DFT results

the reaction CH3CH(CH3)OH* → CH3CH(CH3)O* + H* on Al-terminated γ-TiAl(110) | RPBE//rev-vdW-DF2 | ETS − EIS, with the adsorbed reactant as initial state: 0.57 eV | ETS − E(gas-phase reactant): 0.29 eV